First-principles data

With vdW-DF-cx, we obtain for TlSmS2 [R-3m] a volumetric mass density of 6.58 g/cc and a decomposition energy ΔEd (compound minus competing phases) of -10 meV atom⁻¹. With r2SCAN+rVV10, we obtain for BaMn₅Sb₄ (barium manganese antimonide) [I4̄m2] a volumetric mass density of 5.66 g/cc, a decomposition energy ΔEd (compound minus competing phases) of 56 meV atom⁻¹ and a cohesive energy (E_coh) of 3.49 eV/atom. With r²SCAN, we obtain for antiperovskite Lu₃InN [Pm3̄m] a volumetric mass density of 10.67 g/cc, a decomposition energy ΔEd (compound minus competing phases) of -61 meV atom⁻¹ and a density of states at the Fermi energy of 0.38 per eV per atom. With r²SCAN, we obtain for La2Co7 [R-3m] a volumetric mass density of 8.25 g/cc, a decomposition energy ΔEd (compound minus competing phases) of 91 meV atom⁻¹, a cohesive energy (E_coh) of 4.49 eV/atom and a density of states at the Fermi energy of 0.90 per eV per atom. With r²SCAN, we obtain for the Ce-Ni-Cd compound CeNi₄Cd [F4̄3m] a volumetric mass density of 9.41 g/cc, a decomposition energy ΔEd (compound minus competing phases) of -19 meV atom⁻¹, a cohesive energy (E_coh) of 4.25 eV/atom and a density of states at the Fermi energy of 0.36 per eV per atom. With GGA-PBE, we obtain for Li₁₄Si₅ (lithium silicide) [R3̄m] a volumetric mass density of 1.44 g/cc, a decomposition energy ΔEd (compound minus competing phases) of 24 meV atom⁻¹, a cohesive energy (E_coh) of 2.63 eV/atom and a density of states at the Fermi energy of 0.32 per eV per atom. Calculations on CeRu₂Si₂ (cerium ruthenium silicide) [I4/mmm] with GGA-PBE yield a volumetric mass density of 7.71 g/cc, a decomposition energy ΔEd (compound minus competing phases) of -127 meV atom⁻¹, a cohesive energy (E_coh) of 6.27 eV/atom and a density of states at the Fermi energy of 1.01 per eV per atom. Calculations on RbAuC₂ (rubidium gold carbide) [P4/mmm] with r²SCAN yield a volumetric mass density of 4.86 g/cc, a decomposition energy ΔEd (compound minus competing phases) of 306 meV atom⁻¹ and a cohesive energy (E_coh) of 4.72 eV/atom. Calculations on dizirconium carbide (Zr₂C) [Pa3̄] with GGA-PBE yield a volumetric mass density of 6.64 g/cc, a decomposition energy ΔEd (compound minus competing phases) of 341 meV atom⁻¹, a cohesive energy (E_coh) of 7.07 eV/atom and a density of states at the Fermi energy of 0.91 per eV per atom. With GGA-PBE, we obtain for RbMnVO₄ (rubidium manganese vanadium oxide) [P6₃] a volumetric mass density of 3.27 g/cc, a decomposition energy ΔEd (compound minus competing phases) of -34 meV atom⁻¹ and a cohesive energy (E_coh) of 5.35 eV/atom. With GGA-PBE, we obtain for the Mo-Pt compound MoPt₃ [Pm3̄m] a volumetric mass density of 18.05 g/cc, a decomposition energy ΔEd (compound minus competing phases) of 174 meV atom⁻¹, a cohesive energy (E_coh) of 5.87 eV/atom and a density of states at the Fermi energy of 0.83 per eV per atom. Calculations on Pt2TeI6 [P-1] with r2SCAN+D4 yield a volumetric mass density of 6.27 g/cc and a decomposition energy ΔEd (compound minus competing phases) of 63 meV atom⁻¹. With GGA-PBE, we obtain for GaTeBr [P21/c] a volumetric mass density of 4.15 g/cc and a cohesive energy (E_coh) of 2.73 eV/atom. In the lab, GaTeBr (phase not stated) shows a density of 4.83 g/cm³. Calculations on FeMoO4 [P2/c] with r2SCAN+U yield a volumetric mass density of 5.36 g/cc and a decomposition energy ΔEd (compound minus competing phases) of 5 meV atom⁻¹. When FeMoO4 (β (MnMoO4 type, monoclinic), C2/m) is measured, the density is 4.368 g/cm³ (X-ray density). With r2SCAN+rVV10, we obtain for tungsten ditelluride (WTe₂) [Pnnm] a volumetric mass density of 10.24 g/cc, a decomposition energy ΔEd (compound minus competing phases) of 251 meV atom⁻¹, a cohesive energy (E_coh) of 4.33 eV/atom and a density of states at the Fermi energy of 0.31 per eV per atom. When WTe2 (orthorhombic, Pmn21) is measured, the density is 9.43 g/cm³ (298 K). Calculations on iron tetrafluoride (FeF₄) [P4̄2₁m] with r2SCAN+U yield a volumetric mass density of 3.54 g/cc. With r²SCAN, we obtain for Cr2WN4 [Fd-3m] a volumetric mass density of 7.77 g/cc, a decomposition energy ΔEd (compound minus competing phases) of 6 meV atom⁻¹ and a cohesive energy (E_coh) of 5.56 eV/atom. With r2SCAN+rVV10, we obtain for MgCr2O2Cl4 [P21/c] a volumetric mass density of 2.98 g/cc, a decomposition energy ΔEd (compound minus competing phases) of 31 meV atom⁻¹ and a cohesive energy (E_coh) of 4.36 eV/atom. Calculations on Zr₃O₅(SeO₄) [P3̄] with r2SCAN+rVV10 yield a volumetric mass density of 4.45 g/cc, a decomposition energy ΔEd (compound minus competing phases) of 48 meV atom⁻¹ and a cohesive energy (E_coh) of 6.34 eV/atom. Calculations on LiYCl₂ (lithium yttrium chloride) [P6₃/mmc] (NSP calculation) with r²SCAN yield a volumetric mass density of 3.51 g/cc and a cohesive energy (E_coh) of 3.85 eV/atom. With r2SCAN+U, we obtain for Mn₂(CO₃)(SO₃) [Pmc2₁] a volumetric mass density of 3.68 g/cc and a decomposition energy ΔEd (compound minus competing phases) of 79 meV atom⁻¹. Calculations on cesium nickel chloride (CsNiCl₃) [P6₃/mmc] with r2SCAN+rVV10 yield a volumetric mass density of 3.85 g/cc and a cohesive energy (E_coh) of 3.61 eV/atom. Calculations on K₄HfMn₂As₄ (potassium hafnium manganese arsenide) [I4̄2m] with r2SCAN+rVV10 yield a volumetric mass density of 4.05 g/cc, a decomposition energy ΔEd (compound minus competing phases) of 50 meV atom⁻¹ and a cohesive energy (E_coh) of 3.39 eV/atom. Calculations on SrZnGe (strontium zinc germanide) [P6̄m2] with r²SCAN yield a volumetric mass density of 5.08 g/cc, a cohesive energy (E_coh) of 2.99 eV/atom and a density of states at the Fermi energy of 0.279 per eV per atom. Calculations on In₂ZrI₆ (indium zirconium iodide) [P2₁/c] with r²SCAN yield a volumetric mass density of 4.80 g/cc, a decomposition energy ΔEd (compound minus competing phases) of -23 meV atom⁻¹ and a cohesive energy (E_coh) of 2.87 eV/atom. Calculations on MgAgGa [Pnma] with r²SCAN yield a volumetric mass density of 6.20 g/cc, a decomposition energy ΔEd (compound minus competing phases) of 18 meV atom⁻¹, a cohesive energy (E_coh) of 2.61 eV/atom and a density of states at the Fermi energy of 0.24 per eV per atom. Calculations on Tl₅S₂Br [I4/mcm] with r2SCAN+rVV10 yield a volumetric mass density of 8.45 g/cc, a decomposition energy ΔEd (compound minus competing phases) of 13 meV atom⁻¹ and a cohesive energy (E_coh) of 2.97 eV/atom. With GGA-PBE, we obtain for the Ni-Pt compound NiPt [R3̄m] a volumetric mass density of 15.51 g/cc, a decomposition energy ΔEd (compound minus competing phases) of 38 meV atom⁻¹, a cohesive energy (E_coh) of 5.20 eV/atom and a density of states at the Fermi energy of 1.52 per eV per atom. With r2SCAN+rVV10, we obtain for GdNiZnGa2Al [Cmcm] a volumetric mass density of 7.50 g/cc, a decomposition energy ΔEd (compound minus competing phases) of 94 meV atom⁻¹, a cohesive energy (E_coh) of 3.99 eV/atom and a density of states at the Fermi energy of 0.24 per eV per atom. With r²SCAN, we obtain for ScUO₄ (scandium uranium oxide) [C2/c] a volumetric mass density of 8.12 g/cc, a decomposition energy ΔEd (compound minus competing phases) of 39 meV atom⁻¹ and a cohesive energy (E_coh) of 7.11 eV/atom. With r²SCAN, we obtain for ytterbium monoxide (YbO) [P6₃/mmc] (NSP calculation) a volumetric mass density of 11.19 g/cc, a cohesive energy (E_coh) of 5.36 eV/atom and a density of states at the Fermi energy of 0.35 per eV per atom. With r²SCAN, we obtain for aluminum phosphide (AlP) [P4₂/mnm] a volumetric mass density of 2.24 g/cc, a decomposition energy ΔEd (compound minus competing phases) of 72 meV atom⁻¹ and a cohesive energy (E_coh) of 4.16 eV/atom. Experiment gives AlP (F-43m) a cohesive energy of 4.21 eV per atom (atomisation enthalpy). Experiment gives AlP (zincblende, F-43m) a density of 2.42 g/cm³ (298 K).